First-principles data

Compound, Space group, Functional, Fermi-level DOS including spin-orbit effects [per eV per atom]
Sc₃RhAl₃Sn₂, P-62m, r2SCAN, 0.30